Formula	System	Functional	Remark	Result
a-InGaZnO<sub>4</sub> model prepared by cooling at 3 K/ps	In atom (with a share of the trapped electrons; neighbours O at 2.21, 2.25, 2.28, 2.28 and 2.35 Å; nearest metal Ga at 2.81 Å; 1.78 Å from the defect) at an O vacancy (charge 0; the missing O was bonded to 2 In and 1 Ga; nearest metals Ga at 1.6 Å, In at 1.8 Å, In at 2.4 Å, Ga at 3.3 Å and Zn at 3.4 Å)	r²SCAN ΔSCF	not checked against measurements; a learned potential made the glass	core-level In 3d binding-energy shift (relative to its element's mean in the defect-free film) -0.24 eV
amorphous phase of In-Ga-Zn-O with 2:1:1 cation stoichiometry	In atom (neighbours O at 2.09, 2.10, 2.15, 2.16, 2.19 and 2.58 Å; nearest metal Zn at 3.03 Å), defect-free, quenched sample 7	r²SCAN ΔSCF	not checked against measurements; a learned potential made the glass	core-level In 3d binding-energy shift (relative to its element's mean in the defect-free film) -0.30 eV
amorphous phase of In-Ga-Zn-O with 3:1:2 cation stoichiometry	In atom (neighbours O at 2.07, 2.12, 2.15, 2.23 and 2.28 Å; nearest metal In at 3.28 Å; 3.01 Å from the defect) at an O vacancy (charge +2; the missing O was bonded to 3 In and 1 Zn; nearest metals Zn at 1.9 Å, In at 1.9 Å, In at 2.6 Å, In at 2.9 Å and In at 3.0 Å)	r²SCAN ΔSCF	not checked against measurements; a learned potential made the glass; without the cell's charged background, about 0.2 eV higher per unit of positive charge	core-level In 3d binding-energy shift (relative to its element's mean in the defect-free film) 0.47 eV
amorphous phase of In-Ga-Zn-O with 5:1:6 cation stoichiometry	In atom (with a share of the trapped electrons; neighbours O at 2.04, 2.10 and 2.25 Å; nearest metal Zn at 2.83 Å; 1.65 Å from the defect) at an O vacancy (charge 0; the missing O was bonded to 2 In and 2 Zn; nearest metals In at 1.6 Å, Zn at 1.8 Å, Zn at 2.1 Å, In at 2.3 Å and Ga at 3.7 Å)	LAK ΔSCF on r²SCAN geometries	not checked against measurements; a learned potential made the glass	core-level In 3d binding-energy shift (relative to its element's mean in the defect-free film) -0.44 eV
c-In<sub>2</sub>O<sub>3</sub>	H interstitial neighboring the O self-interstitial (H<sub>i</sub>–O<sub>i</sub>), charge -1, atom: In with 6 O at 2.03 to 2.22 Å, 4.2 Å from the defect	HSE06 ΔSCF on r²SCAN geometries	such values missed their lab check, which had only other elements	core-level In 3d binding-energy shift (relative to the same site in the perfect crystal) -0.52 eV; core-level In 3d binding-energy shift (relative to the mean over In's sites in the perfect crystal) -0.56 eV